{"compound": "interstitial hydrogen in an m-HfO2(001) stack contacted on both sides by TaC(001) electrodes", "system": "embedded 3.8 Å in the electrode at interface 2, 7.5×10¹³ cm⁻²", "method": "LAK", "remark": "one site in one model; not checked against measurements", "formation energy with EF at the electrode Fermi level, relative to H2 molecules [eV]": 1.99}
{"compound": "gaseous BMe2(OAc)", "system": "name: (acetato)dimethylborane", "method": "ωB97M-V//ωB97X-D3(BJ)", "remark": "not checked against measurements", "vertical IP [eV]": 10.66, "adiabatic ionization potential [eV]": 9.44}
{"compound": "Si•(O₂Si) dangling bond near the Si(001)/SiO2 boundary in interface model 2", "system": "0.9 Å into the amorphous SiO2 from interface 1, total charge 0, reaction: Si-H + HF → Si-F + H2", "method": "RPBE + transition-state theory with a kT/h prefactor", "remark": "one path at one site in one model; the reactants have a lower arrangement; not checked against measurements", "log10 of the ZPE-corrected forward rate constant in s⁻¹ at 125 °C": -1.8, "log10 of the ZPE-corrected forward rate constant in s⁻¹ at 400 °C": 4.4}
{"compound": "CHOH* → HCO* + H* on the Si-terminated TaSi2(10-12) surface", "method": "rev-vdW-DF2", "remark": "this method missed its lab check; the surface itself rearranges", "ETS − EIS, with the adsorbed reactant as initial state [eV]": 0.46}
{"compound": "wz-Al0.67Sc0.33N with a cation-site La concentration of 16.7%", "system": "film orientation (0001), biaxial strain -1%, one Al24Sc16La8N48 SQS, switching path: uniform, via layered hexagonal", "method": "r2SCAN+rVV10", "remark": "this method missed its lab check; real films switch at far lower fields", "ideal coercive field from the steepest point of the switching energy profile, forward [MV/cm]": 29.2, "homogeneous-switching coercive field from the path's steepest slope, backward [MV/cm]": 27.4}
{"compound": "O vacancy with added 2 F near the interface of orthorhombic Hf0.5Zr0.5O2(100) on amorphous SiO2", "system": "0.7 Å from interface 1, on the orthorhombic Hf0.5Zr0.5O2 side", "method": "HISS", "remark": "one site in one model; not checked against measurements", "passivation reaction energy (negative if exothermic) exchanging atoms with F2 molecules (Fermi level at mid-gap of orthorhombic Hf0.5Zr0.5O2) [eV]": -6.34, "passivation reaction energy (negative if exothermic) from 2 HF, releasing H2 (Fermi level at mid-gap of orthorhombic Hf0.5Zr0.5O2) [eV]": -0.26}
{"compound": "AlH3I* ⟶ AlH2I* + H* at the Al-terminated (110) facet of γ-phase TiAl", "method": "RPBE//rev-vdW-DF2", "remark": "a bond is so stretched that an adsorbate may be little more than its pieces", "ETS − EIS, with the adsorbed reactant as initial state [eV]": 0.20}
{"compound": "reaction Mo(C6H6)(CO)3* → Mo(cyclo[CCHCHCHCHCH])(CO)3* + H* on Mo(110) precovered with 11.4 O per nm²", "system": "cell cross-section 1.75 nm^2", "method": "harmonic transition-state theory on optB88-vdW//rev-vdW-DF2", "remark": "the same calculation in rev-vdW-DF2 missed its lab check on clean surfaces' barriers; the layer rearranges into a higher form than its reference, and a lower one may exist; the layer has a lower arrangement that the search missed", "base-10 logarithm of the forward reaction rate constant in s⁻¹ at 200 °C": -5.2, "base-10 logarithm of the forward reaction rate constant in s⁻¹ at 300 °C": -1.9, "base-10 logarithm of the forward reaction rate constant in s⁻¹ at 400 °C": 0.4}
{"compound": "amorphous HfO2 with 6.7×10¹⁴ OH/cm²", "system": "reaction O-H* + AlMe2(OiPr) → O-AlMe(OiPr)* + CH4 (first ligand exchange), periodic surface cell, 1.19 nm²", "method": "r2SCAN+rVV10", "remark": "one patch of a glass that a learned potential made", "Bader net atomic charge on the reacting H atom, transition state [e]": 0.40, "Bader net atomic charge on the reacting Al atom, transition state [e]": 2.49, "Bader net atomic charge on the reacting C atom, transition state [e]": -0.60}
{"compound": "CH3CH2C(O)CHCCHCHCH adsorbed on the Ru(0001) surface", "method": "rev-vdW-DF2", "d_min(C–Ru), adsorbate C to surface Ru [angstrom]": 2.07, "d_min(H–Ru), adsorbate H to surface Ru [angstrom]": 2.00, "d_min(O–Ru), adsorbate O to surface Ru [angstrom]": 2.06, "d_max(C-H) within the adsorbate [angstrom]": 1.15, "length of the longest C-C bond within the adsorbed species [angstrom]": 1.53, "r(C–O) within the adsorbate [angstrom]": 1.30}
{"compound": "rhodium thermal ALD on Rh(111), metal precursor [RhCl(CO)2]2, co-reactant O2", "system": "doses: 10 Pa for 2 s then 100 Pa for 10 s, with 5 s purges", "method": "a mean-field microkinetic model on optB88-vdW//rev-vdW-DF2 (worse than guessing on published processes)", "remark": "this model missed its lab check; the model has no sink for the precursor's carbon, so any that stays limits growth; no growth of Rh, with solid RhO2 favoured; that may be false, as this functional puts deposition too far uphill; a gap in growth may be false, as a full layer can jam in the model", "net Rh loading per cycle at T = 300 °C [atoms/nm²]": 0.00}
{"compound": "(-312) twinning boundary in the β polymorph of Ga2O3", "method": "DFT-r2SCAN", "remark": "a lower structure may exist", "smallest Ga-Ga interatomic spacing [angstrom]": 2.78, "shortest Ga-O distance [angstrom]": 1.81, "smallest O-O interatomic spacing [angstrom]": 2.49}
{"compound": "Si3H8 adsorbed on Si-terminated MnP-type RhSi(011) (axes b < a < c)", "method": "rev-vdW-DF2", "remark": "some starts fell apart, so it may be short-lived", "d_min(Si–Rh), adsorbate Si to surface Rh [angstrom]": 2.35, "shortest bond from adsorbate Si to surface Si [angstrom]": 2.56, "d_min(H–Rh), adsorbate H to surface Rh [angstrom]": 1.66, "d_min(H–Si), adsorbate H to surface Si [angstrom]": 1.72, "d_max(Si-H) within the adsorbate [angstrom]": 1.88, "length of the longest Si-Si bond within the adsorbed species [angstrom]": 2.37}
{"compound": "surface reaction SiFI* → SiI* + F* on the Si-terminated IrSi(011) surface (axes b < a < c)", "method": "RPBE//rev-vdW-DF2", "ETS − EIS, with the adsorbed reactant as initial state [eV]": 0.50}
{"compound": "*BCl3 → *BCl2 + *Cl over Ir(111)", "method": "harmonic transition-state theory on RPBE//rev-vdW-DF2", "base-10 logarithm of the forward reaction rate constant in s⁻¹ at 200 °C": 11.9, "base-10 logarithm of the forward reaction rate constant in s⁻¹ at 300 °C": 12.1, "base-10 logarithm of the forward reaction rate constant in s⁻¹ at 400 °C": 12.3, "log10 of the site-normalized backward rate constant in s⁻¹ at unit coverages, 300 °C": 7.9, "log10 of the reaction probability per gas-surface collision at 300 °C": -5.2}
{"compound": "MeOH adsorbed on bare Si(100), with buckled dimers (p(2×2))", "system": "non-dissociative adsorption, θ = 0.85 nm⁻²", "method": "CCSD(T)-corrected RPA+rSE//r2SCAN+rVV10", "remark": "this method missed its lab check", "binding energy to the surface (negative if bound) [eV]": -1.19}
{"compound": "amorphous Cu50Si50", "system": "melt-quenched", "method": "DFT-PBEsol", "remark": "a learned potential made the glass", "density d [g/cm^3]": 5.47}
{"compound": "gas-phase H-loss channel [BHCl]⁺ → [BCl]⁺ + H", "method": "ωB97M-V//ωB97X-D3(BJ)", "remark": "not checked against measurements", "dissociation energy D_0 [eV]": 5.10}
{"compound": "cyclic adsorbate cyclo[CH2CH2CH2CHCH] on a Cu(111) slab", "method": "r2SCAN+rVV10//rev-vdW-DF2", "remark": "the same calculation in rev-vdW-DF2 missed its lab check", "ΔE_ads (negative for stable adsorption) [eV]": -0.83, "formation energy ΔEf with respect to gaseous CH4 and H2 [eV]": 4.59}
{"compound": "oxygen vacancy in amorphous In–Ga–Zn–O (In:Ga:Zn = 1:2:1)", "system": "mean value for oxygen sites that each bond to 3 gallium atoms", "method": "DFT-r2SCAN", "remark": "a learned potential made the glass; not checked against measurements", "relative site energy versus the average O site (q = +2) [eV]": 0.25}
{"compound": "Si36O75H6 model of amorphous SiO2 with a 1:6 OH-to-Si ratio", "system": "reaction Si-OH + H2O → Si-OH + H2O of one molecule with one Si-OH bond, at one 1.62 Å bond picked for a low product, with the attacked Si bonded to 4 O, and the leaving O to 1 H and 1 Si at an angle of 116° to the bond, in the product", "method": "r2SCAN+rVV10", "remark": "the glass is a bond-switching model", "Bader charge on the attacked Si atom [e]": 3.26, "net Bader charge on the reacting molecule's O [e]": -1.50}
{"compound": "alpha-quartz silica", "system": "C_O–H_i, charge 0, spin 1/2, about C1 symmetry, nucleus: O with 2 Si at 1.60 to 1.62 Å, 2.75 Å from the atom with the most spin", "method": "DD-PBE0 on HSE06 geometries", "isotropic ¹⁷O hyperfine constant A_iso [MHz]": -11.2, "¹⁷O dipolar hyperfine coupling T (A∥ = a_iso + 2T) [MHz]": -2.91, "¹⁷O quadrupolar coupling constant CQ [MHz]": -5.14, "Voronoi spin population of the atom [electrons]": 0.017}
{"compound": "intact Si–Si bond close to the Si4O5N2/Si(001) interface", "system": "0.1 Å into the amorphous Si4O5N2 from interface 2, total charge 0, reaction: Si-Si + HF → Si-F + H-Si", "method": "DFT-HSE06", "remark": "one path at one site in one model; not checked against measurements", "reverse reaction barrier [eV]": 1.13}
{"compound": "amorphous In-Ga-Zn-O (In:Ga:Zn = 3:1:2)", "system": "O atom (bonded to 3 In and 1 Zn; 3.48 Å from the defect) at interstitial H (charge +1; as a hydroxyl; nearest metals Zn at 2.5 Å, In at 2.7 Å, Ga at 2.8 Å, Ga at 3.0 Å and In at 3.1 Å)", "method": "LAK on r2SCAN geometries", "remark": "such values missed their lab check; a learned potential made the glass; the structure isn't a minimum in HSE06", "¹⁷O quadrupole coupling C_Q (eQV_zz/h) [MHz]": 1.46}
{"compound": "the gas-phase reaction SiH3(OEt) → SiH2 + EtOH", "method": "ωB97M-V//PBE0-D3(BJ)", "remark": "not checked against measurements", "ΔH(298 K) of reaction [kJ mol⁻¹]": 309.7, "reaction free energy at 298 K and 1 bar [kJ mol⁻¹]": 264, "reaction free energy at 500 K and 1 bar [kJ mol⁻¹]": 232, "reaction free energy at 700 K and 1 bar [kJ mol⁻¹]": 200}
{"compound": "a free-standing (101) film of 8 cation layers cut from polar orthorhombic (Pca21) Hf0.5Zr0.5O2", "system": "polar axis c, Hf and Zr in alternate planes, with 1 × (O²⁻ added on the positive face and O²⁻ taken off on the negative face) per 37 Å² cell", "method": "r2SCAN+rVV10", "remark": "not checked against measurements", "energy of the parent bulk crystal relative to the bulk monoclinic (P21/c) phase [meV per cation]": 38.7}
{"compound": "InGaZnO4 in the amorphous state", "system": "Zn atom (neighbours O at 1.93, 1.97, 1.99 and 2.07 Å; H at 1.81 Å; nearest metal Zn at 2.80 Å; 1.81 Å from the defect) at an O vacancy holding two H (charge +1; as two H on metals; the missing O was bonded to 1 Ga and 3 Zn; nearest metals Zn at 1.8 Å, Zn at 1.9 Å, Zn at 2.6 Å, Ga at 3.1 Å and In at 3.4 Å)", "method": "DFT-r2SCAN", "remark": "a learned potential made the glass; the structure isn't a minimum in HSE06; this form is never the stable one in HSE06", "atomic s spin population ρs in the PAW sphere [electrons]": -0.009, "p component of the local spin magnetization in the PAW sphere [electrons]": -0.003, "local d spin magnetization in the PAW sphere [electrons]": 0.064}
{"compound": "pair of neutral Cr and Fe atoms in vacuum", "system": "most stable electronic state found, E = 0 for the dissociated atoms", "method": "scalar-relativistic ωB97M-V", "remark": "not checked against measurements", "interaction energy at a separation of 0.5 Å [eV]": 1074.5, "interaction energy at a separation of 0.6 Å [eV]": 537.2, "interaction energy at a separation of 0.7 Å [eV]": 285.8, "interaction energy at a separation of 0.8 Å [eV]": 161.1, "interaction energy at a separation of 0.9 Å [eV]": 93.00, "interaction energy at a separation of 1 Å [eV]": 53.49}
{"compound": "removal of one neutral oxygen atom from gaseous HfOCl⁻ to leave HfCl⁻", "method": "ωB97M-V//ωB97X-D3(BJ)", "remark": "not checked against measurements", "dissociation energy D_0 [eV]": 8.97}
{"compound": "aqueous cleavage of the Si-O bond of Si(OH)2(O⁻)-OSiH3 (a cluster model of SiO2 in an alkali) by F⁻", "system": "associative attack at 1 molar etchant, with 3 more water molecules included explicitly", "method": "LC-ωPBE-D3(BJ)/SMD//B3LYP-D4", "remark": "this method missed its lab check; the change with temperature is unreliable; continuum solvation is poor at so high a charge", "log10(k_Eyring/s⁻¹) per bond at 80 °C with 1 mol/L etchant": 1.9}
{"compound": "BiSnK2", "space_group": "Pbcm", "system": "r2SCAN-relaxed structure, c < a < b", "method": "r2SCAN + SOC", "remark": "without dispersion, so weakly bound layers or chains may lie too far apart", "G/A (ballistic) across (111) [×10¹⁵ S/m²]": 0.0936}
{"compound": "gaseous AcOtBu", "system": "name: tert-butyl acetate", "method": "B2GP-PLYP-D3(BJ)//ωB97X-D3(BJ)", "vertical IP [eV]": 10.03, "adiabatic ionization potential [eV]": 9.59}